First-principles data

| compound | case | theory | remark | result |
|---|---|---|---|---|
| bare GaN (10-10) substrate | F atom (bonded to Mo; F-Mo 1.85 Å) of intact adsorbed MoF6, coverage 1.01 per nm² | r2SCAN ΔSCF on r2SCAN+rVV10 geometries | not checked against measurements | initial-state term of ΔEB(F 1s) relative to F attached to Mo in MoF6 gas -1.93 eV |
| Si0.5Ge0.5(100) surface with OH bound to the Si atom and H to the Ge atom of each dimer, on alternating sides of the row | F atom (bonded to Cl; accepting an H bond from O; one of 3 alike) of intact adsorbed ClF3, coverage 0.82 per nm² | r2SCAN ΔSCF on r2SCAN+rVV10 geometries | not checked against measurements; one random arrangement of the alloy; at best metastable, as a reacted form is lower | initial-state contribution to the F 1s core-level shift relative to F bonded to Cl in gaseous ClF3, a mean over 3 such atoms -2.16 eV |
| (OH + H)/Ge(100)-(2×1) (one pair per dimer, all OH on one side of the row) | F atom (in F5W; bonded to W; accepting an H bond from O; one of 4 alike) of the adsorbed product of the step O-H* + WF6 → O-WF5* + HF, coverage 0.78 per nm² | r2SCAN ΔSCF on r2SCAN+rVV10 geometries | not checked against measurements; the product may have lower forms | initial-state term of ΔEB(F 1s) relative to F attached to W in WF6 gas -1.32 eV |